Computed values

Q: What does r2SCAN+rVV10 give for tetragonal barium rhodium silver antimonide (BaRhAgSb2) (space group P4/nmm, #129)?
A: The number of electrons in occupied 5p states per Ba atom is 6.0, the centroid of the occupied Ba 5p PDOS (E_F = 0) is -13.35 eV, the number of electrons in occupied 4d states per Rh atom is 8.5, the centroid of the occupied Rh 4d PDOS (E_F = 0) is -2.49 eV, the number of electrons in occupied 4d states per Ag atom is 9.8 and the centroid of the occupied Ag 4d PDOS (E_F = 0) is -4.78 eV.